Simulation summary

| formula | symmetry | system | theory | remark | activation energy for diffusion with a frozen-in vacancy concentration [eV] |
|---|---|---|---|---|---|
| Ni3Si | Pm-3m | Li migration by the vacancy mechanism, on Ni's site, paired with a vacancy of Ni | r²SCAN | this method missed its lab check; an upper bound | 1.02 |
| RhAl | Pm-3m, No. 221 | vacancy-mediated migration of Ca, on Al's site, paired with a vacancy of Al | optB86b-vdW on r²SCAN geometries | the same calculation in r2SCAN missed its lab check; an upper bound | 1.89 |
| ZrN | Fm-3m | Ir migration by the vacancy mechanism, on Zr's site, paired with a vacancy of Zr | r²SCAN | this method missed its lab check | 2.52 |
| Ti2AlN | P63/mmc, No. 194 | vacancy-mediated migration of Mg, on Al's site, paired with a vacancy of Al | optB86b-vdW on r²SCAN geometries | the same calculation in r2SCAN missed its lab check | 0.79 |
| MoP | P-6m2, No. 187 | vacancy-mediated migration of Pd, on P's site, paired with a vacancy of P | optB86b-vdW on r²SCAN geometries | the same calculation in r2SCAN missed its lab check | 1.67 |
| NbC | Fm-3m | Cd migration by the vacancy mechanism, on Nb's site, paired with a vacancy of Nb | optB86b-vdW on r²SCAN geometries | the same calculation in r2SCAN missed its lab check; an upper bound | 3.58 |
| Ni2Si | Pnma, No. 62 | vacancy-mediated migration of Zr, on Ni's site, paired with a vacancy of Ni, axes b < a < c | optB86b-vdW on r²SCAN geometries | the same calculation in r2SCAN missed its lab check; an upper bound | 1.34 |
| WSi2 | I4/mmm, No. 139 | vacancy-mediated migration of Pd, on W's site, paired with a vacancy of W | RPBE on r²SCAN geometries | the same calculation in r2SCAN missed its lab check; may not be converged with the cell's size; an upper bound | 6.04 |
| IrSi | Pnma, No. 62 | vacancy-mediated migration of vanadium, on Ir's site, paired with a vacancy of Ir, axes b < a < c | RPBE on r²SCAN geometries | the same calculation in r2SCAN missed its lab check; an upper bound | 2.75 |
| TaN | P-62m | Si migration by the vacancy mechanism, on Ta's site, paired with a vacancy of Ta | RPBE on r²SCAN geometries | the same calculation in r2SCAN missed its lab check; may not be converged with the cell's size | 4.01 |
| Ni2Al3 | P-3m1, No. 164 | vacancy-mediated migration of Cr, on Ni's site, paired with a vacancy of Ni | optB86b-vdW on r²SCAN geometries | the same calculation in r2SCAN missed its lab check; an upper bound | 2.01 |
| IrO2 | P42/mnm, No. 136 | vacancy-mediated migration of Y, on Ir's site, paired with a vacancy of Ir | RPBE on r²SCAN geometries | the same calculation in r2SCAN missed its lab check; a structure wasn't relaxed in its final electronic state | 3.99 |
| RuAl | Pm-3m, No. 221 | vacancy-mediated migration of Bi, on Ru's site, paired with a vacancy of Ru | RPBE on r²SCAN geometries | the same calculation in r2SCAN missed its lab check; may not be converged with the cell's size; an upper bound | 2.00 |
| V2AlC | P63/mmc, No. 194 | vacancy-mediated migration of Be, on Al's site, paired with a vacancy of Al | PBEsol on r²SCAN geometries | the same calculation in r2SCAN missed its lab check | 0.91 |
| IrAl | Pm-3m, No. 221 | vacancy-mediated migration of Ru, starting from Ru on Al's site and a vacancy of Al, whose lowest pair has Ru moved to Ir's site | PBEsol on r²SCAN geometries | the same calculation in r2SCAN missed its lab check; an upper bound | 2.01 |
| RhSi | Pnma, No. 62 | vacancy-mediated migration of Mo, on Rh's site, paired with a vacancy of Rh, axes b < a < c | RPBE on r²SCAN geometries | the same calculation in r2SCAN missed its lab check; an upper bound | 2.33 |
| Mo3Si | Pm-3n, No. 223 | vacancy-mediated migration of Cd, on Mo's site, paired with a vacancy of Mo | PBEsol on r²SCAN geometries | the same calculation in r2SCAN missed its lab check; an upper bound | 1.93 |
| NbSi2 | P6222, No. 180 | vacancy-mediated migration of Ni, on Si's site, paired with a vacancy of Si | optB86b-vdW on r²SCAN geometries | the same calculation in r2SCAN missed its lab check | 0.79 |
| RuSi | Pm-3m, No. 221 | vacancy-mediated migration of Ta, on Ru's site, paired with a vacancy of Ru | RPBE on r²SCAN geometries | the same calculation in r2SCAN missed its lab check; an upper bound | 3.07 |
| Mo2C | Pbcn, No. 60 | vacancy-mediated migration of Os, on Mo's site, paired with a vacancy of Mo, axes a < c < b | PBEsol on r²SCAN geometries | the same calculation in r2SCAN missed its lab check | 2.49 |
| TaSi2 | P6222, No. 180 | vacancy-mediated migration of Sc, on Ta's site, paired with a vacancy of Ta | optB86b-vdW on r²SCAN geometries | the same calculation in r2SCAN missed its lab check; an upper bound | 5.43 |
| Mo3Al | Pm-3n, No. 223 | vacancy-mediated migration of La, on Mo's site, paired with a vacancy of Mo | RPBE on r²SCAN geometries | the same calculation in r2SCAN missed its lab check | 2.16 |
| NbN | P-6m2, No. 187 | vacancy-mediated migration of Re, on Nb's site, paired with a vacancy of Nb | PBEsol on r²SCAN geometries | the same calculation in r2SCAN missed its lab check | 3.05 |
| Pd2Si | P-62m, No. 189 | vacancy-mediated migration of Cu, on Pd's site, paired with a vacancy of Pd | RPBE on r²SCAN geometries | the same calculation in r2SCAN missed its lab check | 0.78 |